{"formula": "bond-breaking step N2H4* → NH2NH* + hydrogen adatom on ruthenium (10-15) with a preadsorbed C2H5 density of 5.9 nm⁻²", "case": "1.35 nm² of surface per periodic cell", "xc": "rev-vdW-DF2", "remark": "the layer has a lower arrangement that the search missed; the barrier may be too high, as the path starts above the reactants' lowest state; the search may have missed a lower arrangement of the layer", "N–H distance in the transition state, breaking bond [angstrom]": 1.37, "magnitude of the imaginary frequency at the transition state in the rigid-slab approximation [1/cm]": 1128, "net QTAIM charge on the adsorbate in the transition state [e]": -0.15, "ΔE_ZPE‡ for the forward reaction [eV]": -0.19}
{"formula": "the reaction CNH* → CN* + H* on Al/Cu-terminated η2-CuAl(001) (axes b < c < a)", "xc": "rev-vdW-DF2", "N–H distance in the transition state, breaking bond [angstrom]": 1.24, "magnitude of the imaginary frequency at the transition state in the rigid-slab approximation [1/cm]": 783, "net QTAIM charge on the adsorbate in the transition state [e]": -0.90, "ΔE_ZPE‡ for the forward reaction [eV]": -0.20}
{"formula": "bond-breaking step NH3* → NH2* + hydrogen adatom on molybdenum (321) with a preadsorbed CO density of 9.0 nm⁻²", "case": "1.11 nm² of surface per periodic cell", "xc": "rev-vdW-DF2", "remark": "the layer has a lower arrangement that the search missed; the search may have missed a lower arrangement of the layer", "N–H distance in the transition state, breaking bond [angstrom]": 1.43, "magnitude of the imaginary frequency at the transition state in the rigid-slab approximation [1/cm]": 1274, "net QTAIM charge on the adsorbate in the transition state [e]": -0.14, "ΔE_ZPE‡ for the forward reaction [eV]": -0.16}